DFT results

LuYKF7 [No. 38] was studied in DFT (r2SCAN) (remark: doubtful: the cell and its end members may not have kept one structure), where its energy relative to the composition-weighted average of KY2F7 and KLu2F7 in their Cmmm forms equals 1.089 meV atom⁻¹.